r2SCAN + spin-orbit coupling predicts that conduction-band electrons in Bi2B8O15 (P-1) (remark: The electrons are so heavy that they may hop rather than move in bands, which the calculation assumes) has a highest power factor over relaxation time (300 K) of 1.8 ×10¹⁰ W/(m K² s), a highest power factor over relaxation time (600 K) of 2.7 ×10¹⁰ W/(m K² s) and a highest power factor over relaxation time (900 K) of 3.2 ×10¹⁰ W/(m K² s).

r²SCAN predicts that CuTiO3 (P-1) has a mean phonon frequency (Cu) of 202 cm-1, a mean phonon frequency (Ti) of 309 cm-1 and a mean phonon frequency (O) of 440 cm-1.